Simulation summary

Crystal & Space group & System & Functional & Remark & Net spin moment of the cell [μB] & Largest spin moment on one atom [μB] \\
\hline
Li$_{4}$OsH$_{6}$ & R$\bar{3}$c & neutral Os-site vacancy, 44 atoms per supercell & vdW-DF2 & - & 2 & 0.620 \\
AlAsSe3 & C2/m & neutral Al vacancy, 30-atom cell & r2SCAN+rVV10 & - & 1 & 0.241 \\
thortveitite (scandium pyrosilicate) & - & Mn dopant on a Sc site, 1 of 6 replaced & r2SCAN meta-GGA & - & 4 & 3.754 \\
Al$_{3}$PSb$_{2}$ & P3m1 & neutral Al-site vacancy (site 3 of 6), 36 atoms per supercell & TASK & doubtful: the moment doesn't fit the electron count, so bands are partly filled on this k-mesh & 0.797 & 0.248 \\